First-principles data

crystal & case & functional & remark & distance of the platinum atom from its nominal lattice position [angstrom] \\
\hline
c-Si & substitutional Pt dopant ($\mathrm{Pt_{Si}}$), +1 charge state with 1 unpaired e⁻ & DFT-r2SCAN & rough, as its electronic state depends on the k-points & 0.07 \\